We ran AM05 on BaGaP2O8 (C2/m) (remark: doubtful: it includes the strain energy of another functional's geometry) and found that its formation energy is -2.22 eV/atom.
When InRu2P (Cmcm, #63) is calculated with PBEsol, the formation energy is -0.35 eV/atom.
When Ta3TiC4 (Pm-3m, #221) is calculated with LDA (remark: doubtful: it includes the strain energy of another functional's geometry), the formation energy is -0.78 eV/atom.
When Ti4SnSe6Te4 (P3m1) is calculated with rev-vdW-DF2, the formation energy is -0.81 eV/atom.
When Sc2NbSb (P4/mmm, #123) is calculated with RPA@r²SCAN, the formation energy is -0.40 eV/atom.
When CaNiSi2 (R-3m) is calculated with SCAN (remark: doubtful: it includes the strain energy of another functional's geometry), the formation energy is -0.58 eV/atom.
When Co9InSn2 (P-3m1, #164) is calculated with LDA (remark: doubtful: it includes the strain energy of another functional's geometry), the formation energy is 0.12 eV/atom.
When cobalt aluminide (P213, #198) is calculated with MS2 (remark: doubtful: it includes the strain energy of another functional's geometry), the formation energy is -0.42 eV/atom. In the lab, CoAl (Pm-3m) shows a formation enthalpy of -26.4 kcal/mol (298 K).
When Nb5CrN6 (C2/m, #12) is calculated with vdW-DF2 (remark: not the ground state; doubtful: it includes the strain energy of another functional's geometry), the formation energy is -0.75 eV/atom.
We ran rev-vdW-DF2 on TaW3S3Se5 (P3m1, #156) and found that its formation energy is -0.74 eV/atom.
We ran HSE06 on CaZnGe (P63/mmc, #194) and found that its formation energy is -0.56 eV/atom.
We ran LDA on TiGaCl6 (R-3, #148) (remark: doubtful: it includes the strain energy of another functional's geometry) and found that its formation energy is -1.51 eV/atom.